Calculated properties

## As1 Na7 Pd2 [C2/m, monoclinic], spin-unpolarized
DFT-r2SCAN results
formation enthalpy: -0.17 eV per atom